r2SCAN meta-GGA run on Sr2Au4In3Ga (space group No. 115) finished: imaginary part of the interband dielectric function at 3 eV = 4.7, imaginary part of the interband dielectric function at 5 eV = 5.1
r2SCAN meta-GGA run on La4Ag3Au2 (space group No. 164) finished: imaginary part of the interband dielectric function at 0.5 eV = 82, imaginary part of the interband dielectric function at 0.75 eV = 54, imaginary part of the interband dielectric function at 1 eV = 36, imaginary part of the interband dielectric function at 1.25 eV = 24, imaginary part of the interband dielectric function at 1.5 eV = 21, imaginary part of the interband dielectric function at 2 eV = 14
r2SCAN meta-GGA run on ScFe6Si6 (space group No. 191) finished: imaginary part of the interband dielectric function at 0.5 eV = 53, imaginary part of the interband dielectric function at 0.75 eV = 41, imaginary part of the interband dielectric function at 1 eV = 37, imaginary part of the interband dielectric function at 1.25 eV = 28, imaginary part of the interband dielectric function at 1.5 eV = 22, imaginary part of the interband dielectric function at 2 eV = 20
r2SCAN meta-GGA run on CaZnAl2 (space group No. 63) finished: imaginary part of the interband dielectric function at 3 eV = 17, imaginary part of the interband dielectric function at 5 eV = 4.0
r2SCAN meta-GGA run on Mg2NiSn (space group P63/mmc) finished: imaginary part of the interband dielectric function at 3 eV = 15, imaginary part of the interband dielectric function at 5 eV = 6.9
r2SCAN meta-GGA run on Au3Sb2 (space group No. 72) finished: imaginary part of the interband dielectric function at 0.5 eV = 91, imaginary part of the interband dielectric function at 0.75 eV = 57, imaginary part of the interband dielectric function at 1 eV = 48, imaginary part of the interband dielectric function at 1.25 eV = 31, imaginary part of the interband dielectric function at 1.5 eV = 26, imaginary part of the interband dielectric function at 2 eV = 21
r2SCAN meta-GGA run on Sr2Tc2Si2C (space group No. 12) finished: imaginary part of the interband dielectric function at 3 eV = 10, imaginary part of the interband dielectric function at 5 eV = 5.6
r2SCAN meta-GGA run on Nb3VW4 (space group No. 123) finished: imaginary part of the interband dielectric function at 3 eV = 19, imaginary part of the interband dielectric function at 5 eV = 24